{"compound": "MgCu2Br4", "space_group": "I-42m", "method": "r2SCAN+rVV10", "effective mass of electrons [m0]": 0.28}
{"compound": "VMg30CaO32", "space_group": "P4/mmm", "method": "r2SCAN+U", "effective mass of electrons [m0]": 0.37}